Computed values

crystal	symmetry	method	remark	S$_{F}$, summed over both spins [Å⁻²]	Fermi velocity averaged over the Fermi surface [×10⁵ m/s]	N(E$_{F}$) [states/(eV atom)]
YPt$_{2}$Si$_{2}$	#139	DFT-HSE06	not checked against measurements; the lattice has imaginary phonons at 295 K in one or more functionals	27.1	7.01	0.475